Computed values

Al5P4Sb (space group Imm2)
functional: DFT-LDA
formation energy per atom: -0.52 eV atom⁻¹

In₄Sb₂S₃ (space group P-3m1)
functional: rVV10
remark: without LO-TO splitting
ω_max(Γ): 250 cm-1

SnTi₂Se₆ (space group R-3)
functional: rVV10
remark: without LO-TO splitting
ω_max(Γ): 262 cm-1

LiZrRuP (space group F-43m)
functional: TASK
remark: doubtful
electron band mass: 0.42 m₀

PtAgCuAl3 (space group Pmm2)
functional: r2SCAN meta-GGA
intrinsic resistivity at 300 K: 10.0 micro-ohm cm

CuRh₃Al₄ (space group Im-3m)
functional: r2SCAN+rVV10
remark: doubtful: it includes the strain energy of another functional's geometry
excess enthalpy over a mechanical mixture of Pm-3m RhAl and Pm-3m CuAl: 5.820 meV/atom

K₂SrGeCl₆ (space group R3)
functional: r2SCAN meta-GGA
cell volume per atom: 30.7 Å³/atom

BaAgAl2Si (space group Imm2)
functional: r2SCAN meta-GGA
cell volume per atom: 22.4 Å³/atom

Ca₆SeTe₃S₂ (space group C2)
functional: HSE06 hybrid DFT
formation energy per atom: -2.02 eV atom⁻¹

Rb₂ZrCl₆ (rubidium hexachlorozirconate) (space group R-3), under biaxial strain of +3.6% in the (11-20) plane, other dimensions fixed
functional: HSEsol
remark: doubtful: a control may not isolate what it is meant to, or may not be quite as described
computed energy gap: 4.82 eV

ZrNiSi2 (space group P4mm)
functional: r2SCAN meta-GGA
formation energy per atom: -0.51 eV atom⁻¹

Ni₃GaSi₂ (space group P6/mmm)
functional: MACE-MPA-0 (machine-learned potential)
formation energy per atom: -0.46 eV atom⁻¹